DFT results

| Crystal | Space group | Case | Functional | Surface energy [J/m2] |
|---|---|---|---|---|
| Ag<sub>2</sub>Cu<sub>2</sub>Te<sub>3</sub>I<sub>2</sub> | P-3m1, trigonal | (0001) face | r²SCAN+rVV10 | 0.14 |